First-principles data

formula; space group; system; theory; result
CrSnO2; P63/mmc; +1.5% biaxial strain in the (11-20) plane, other dimensions held; HSE06; "electronic DOS in a window of about ±0.2 eV centered on the Fermi energy 0.084 states/eV per atom; spin polarisation near the Fermi level -0.06 %; highest spin moment of any atom 2.677 Bohr magnetons; ΔE vs. the undeformed cell 6.291 meV/atom; average in-plane stress (tensile positive) 5.141 GPa"
Mn2FePb; P4/mmm; -; vdW-DF-cx; "electronic DOS in a window of about ±0.2 eV centered on the Fermi energy 0.819 states/eV per atom; mean Fermi velocity ⟨v_F⟩ 1.829 10⁵ m/s; spin polarisation near the Fermi level -29.74 %; highest spin moment of any atom 2.848 Bohr magnetons"
YIrP2; I-4m2; -; optB88-vdW; "electronic DOS in a window of about ±0.2 eV centered on the Fermi energy 0.485 states/eV per atom; mean Fermi velocity ⟨v_F⟩ 4.304 10⁵ m/s"
CoMn2Ni; P4/mmm; on the lattice of CoPt2Ni; LDA; "electronic DOS in a window of about ±0.2 eV centered on the Fermi energy 2.031 states/eV per atom; mean Fermi velocity ⟨v_F⟩ 2.037 10⁵ m/s; spin polarisation near the Fermi level 17.13 %; highest spin moment of any atom 2.458 Bohr magnetons"
Si3GeSn2; P3m1; -2.25% biaxial strain in the (0001) plane, other dimensions held; PBEsol+SOC; electronic DOS in a window of about ±0.2 eV centered on the Fermi energy 0.051 states/eV per atom
tetragonal ordered RhIn0.2Al0.8; #123; -; LDA; electronic DOS in a window of about ±0.2 eV centered on the Fermi energy 0.275 states/eV per atom
tetragonal Ag2Zn; #139; biaxially strained by +1.2% in the (100) plane; HSE06; "electronic DOS in a window of about ±0.2 eV centered on the Fermi energy 0.244 states/eV per atom; mean Fermi velocity ⟨v_F⟩ 13.39 10⁵ m/s; ΔE vs. the undeformed cell 0.986 meV/atom; average in-plane stress (tensile positive) 0.770 GPa"
MoNbAl2; P4/mmm; -; OFR2; "electronic DOS in a window of about ±0.2 eV centered on the Fermi energy 0.648 states/eV per atom; mean Fermi velocity ⟨v_F⟩ 5.439 10⁵ m/s"